HSE06 ΔSCF on r2SCAN geometries run on amorphous multicomponent oxide with In, Ga and Zn cations in a mole ratio of 1:4:1, O atom (neighbours Ga at 1.85 Å (which has 4 O), Ga at 1.98 Å (5 O), In at 2.20 Å (6 O), Zn at 2.24 Å (5 O)), defect-free, melt-quenched sample 3 (remark: not checked against measurements; a learned potential made the glass) finished: core-level O 1s binding-energy shift (relative to its element's mean in the defect-free film) = 0.48 eV
r2SCAN ΔSCF on r2SCAN+rVV10 geometries run on α-cristobalite SiO2(101) with 4.9 Si-H groups per nm², O atom (in C5H9O2; bonded to C, and to Si of the surface; accepting an H bond from O) of reacted acetylacetone (enol) (turned into C5H9O2 (with H from the slab, on Si)), surface coverage 0.61 nm⁻² (remark: not checked against measurements; other products may be lower) finished: core-level O 1s binding-energy shift (relative to O bonded to C in gaseous Hacac) = 0.34 eV, initial-state part of the O 1s shift (relative to O bonded to C in gaseous Hacac) = 0.86 eV, final-state (screening) part of the O 1s shift (relative to O bonded to C in gaseous Hacac) = -0.52 eV
r2SCAN ΔSCF on r2SCAN+rVV10 geometries run on fluorinated monoclinic HfO2(001), with 7.6 bridging F per nm², O atom (bonded to Ru; one of 3 alike) of intact adsorbed RuO4, coverage 0.95 per nm² (remark: not checked against measurements; one of several forms of this termination; the surface is metastable, as it has a lower form; less sure, as electrons probably drifted into a level that the hole pulls down) finished: core-level O 1s binding-energy shift (relative to O bonded to Ru in gaseous RuO4) = -1.12 eV, final-state (screening) part of the O 1s shift (relative to O bonded to Ru in gaseous RuO4) = -2.02 eV
PBEsol ΔSCF on HSE06 geometries run on amorphous SiO2 on an amorphous InGaZnO4 substrate (structural model 2), O atom (bonded to 1 Si at 1.60 Å and 1 In at 2.15 Å with an angle of 130°; 4.0 Å from the defect's centre; 0.5 Å into the amorphous SiO2 from the interface) at an O vacancy with 2 N in place of 2 O beside it (charge 0; 1.3 Å into the amorphous InGaZnO4 from the interface) in a stack (remark: atoms' shifts narrowly missed their lab check; one small model of the interface; includes a wider rearrangement of the stack; atoms move off their sites) finished: core-level O 1s binding-energy shift (relative to the same atom without the defect) = 0.40 eV, initial-state part of the O 1s shift (relative to the same atom without the defect) = 0.69 eV, final-state (screening) part of the O 1s shift (relative to the same atom without the defect) = -0.29 eV